DFT results

SrC2-II (C2/c) by r²SCAN+rVV10 → hole self-trapping energy 0.50 eV, depth of the self-trapped hole's level 1.22 eV
SrCu7Mn4Ge4PSe15 (P1, no. 1) by DFT (r2SCAN) → shear modulus 19 GPa, Young's modulus 52 GPa
NdB3C3 (Pm-3n, no. 223), neutral vacant B site by DFT (r2SCAN) (remark: 4f moments left out) → change of the net moment by a vacancy 0.00 μB
TaW10Mo3As (P4/nmm) by DFT (r2SCAN) → density 16.50 g/cm³, energy above competing phases 44 meV/atom, states at Fermi level 0.44 per eV per atom
α-Y2Si2O7 by DFT (PBEsol) → density 4.32 g/cm³, energy above competing phases 31 meV/atom [observed: density = 4.18 g/cm³ (α, theoretical (X-ray) density)]
NaSc3Ga4Zr2N10 (R3m) by DFT (r2SCAN) → shear modulus 96 GPa, Young's modulus 243 GPa
CsSc10Te12 (P21/m) by DFT (r2SCAN) → surface energy of the lowest termination of the easiest face 0.19 J/m²
orthorhombic PrNiO3 by r²SCAN+U (remark: 4f moments left out) → net moment 0.20 μB per atom
CuAl2PN4 (I-4, no. 82) by DD-r²SCANH with spin-orbit coupling → calculated band gap 4.07 eV
ScMn2Co2Ni2SnSb2 (I-4m2, no. 119) by DFT (r2SCAN) → calculated band gap 0.00 eV
K2HgSiTe4 (I-42m) by r²SCAN+rVV10 → shear modulus 12 GPa, Young's modulus 31 GPa
Mg2PdO4 (P4_122, no. 91) by hybrid DFT (HSE06) → calculated least direct gap 3.38 eV, calculated band gap with spin-orbit coupling 3.35 eV